rev-vdW-DF2//r2SCAN+rVV10 run on otherwise clean Si(001)-2×1 under −1.5% in-plane strain, reaction H* + H* → H2(g) (recombinative desorption) at neighbouring atoms of two dimers in one row (Si-H and Si-H), 2.29 nm² supercell (remark: r2SCAN+rVV10 missed its lab check on barriers; a state with two lone dangling bonds may have a lower, spin-polarized form) finished: activation energy = 1.72 eV, reverse barrier from the adsorbed products = 0.36 eV
HISS run on 4H-SiC (P63mc), P on C's site next to a vacancy of Si, on the hexagonal site of Si and the quasi-cubic site of C, net spin 0 μB at charge -1 and 1 μB at charge -2, in a metastable form at charge -2 (remark: the same atoms are lower as another defect; a lower electronic state was found; such barriers missed their lab check, and real ones can be far lower) finished: classical e⁻ capture barrier (CCD curve crossing, q_initial = -1) = 0.01 eV, Marcus electron-capture barrier, q = -1 = 0.00 eV
HSE06 on r2SCAN geometries run on low-density a-InGaZnO₄ (ρ = 4.75 g/cm³), Zn atom (neighbours O at 1.86, 1.88 and 1.91 Å; nearest metal Ga at 3.06 Å; 4.64 Å from the defect) at an O vacancy holding two H (charge +1; as H2; the missing O was bonded to 1 Ga and 2 Zn; nearest metals Ga at 1.8 Å, Zn at 2.6 Å, Zn at 2.8 Å, In at 3.1 Å and Ga at 3.7 Å) (remark: a learned potential made the glass; the structure isn't a minimum in HSE06; this form is never the stable one in HSE06) finished: site-projected s spin magnetisation (PAW sphere) = 0.004 electrons, α minus β p-electron population in the atom's PAW sphere = 0.003 electrons, net spin of d character in the atom's projector augmented-wave sphere = 0.001 electrons
rev-vdW-DF2 run on SiCl₂OCH₃* → SiClOCH₃* + Cl* on the Si-terminated NbSi₂(101̄2) surface (remark: the surface itself rearranges) finished: TS Si···Cl distance (bond cleavage) = 2.53 Å, magnitude of the imaginary vibrational wavenumber at the saddle point, slab kept rigid = 60 1/cm, net adsorbate charge at the transition state from Bader analysis = -0.81 e, ZPE difference between transition state and initial state = 0.00 eV